First-principles data

GaTmTe2 [R-3m] was studied in r²SCAN+rVV10, where its elastic shear modulus equals 27 GPa and its modulus of elasticity equals 65 GPa.

a (11-1)-oriented HgAg4Ge2S7 surface [Cc] was studied in r²SCAN+rVV10, where its surface energy per unit area equals 0.41 J/m^2.

Pd13Cr3 [I4/mmm] was studied in r²SCAN, where its highest magnetic moment on any atom equals 3.46 μB, its μ_0M_s equals 0.00 T, its absolute spin polarisation at the Fermi level equals 0.00 % and its energy gain of the FM state over the most stable alternative spin configuration equals -110 meV per magnetic atom.

Within r²SCAN, a (10-1)-oriented In3YN4 surface [Cm] is found to have a surface energy per unit area of 1.38 J/m^2.